GeSb2STe3, two-dimensional (2D) nanosheet, -3% uniaxial strain in its plane, at right angles to a shortest lattice vector / DFT (PBEsol) (remark: doubtful: the gap is so narrow that the bands may be inverted) / hole conductivity effective mass (directional harmonic mean) 0.143 m_0
WMoTe4, two-dimensional (2D) nanosheet / hybrid DFT (HSE06) / theoretical E_g (direct) 1.644 eV
VFe2Co (space group P4/mmm) / DFT (PBE) (remark: doubtful) / D(E) averaged from about 0.2 eV below to about 0.2 eV above E_F 0.995 states/eV per atom / average band velocity magnitude at E_F 2.249 10⁵ m/s / spin polarization P close to the Fermi level -61.35 % / maximum site-projected spin moment 1.850 Bohr magnetons
BeMg2O3 (space group Imm2) / DFT (PBE) / E_f -2.58 eV atom⁻¹
ScB2N3 (space group P63/mmc), on the lattice of AlB2N3 / optB88-vdW / theoretical E_gap 0.00 eV
hexagonal close-packed Ir, at 5 GPa / DFT (LDA) / D(E) averaged from about 0.2 eV below to about 0.2 eV above E_F 1.109 states/eV per atom
anosovite-type Ta3N5 / DFT (PBE) / d_max from N to its first coordination shell 2.274 Å
PbGe5 (space group C2/m), +3% uniaxial strain along [100], other dimensions held / DFT (PBE) / D(E) averaged from about 0.4 eV below to about 0.4 eV above E_F 0.234 states/eV per atom / tension-positive uniaxial stress 2.487 GPa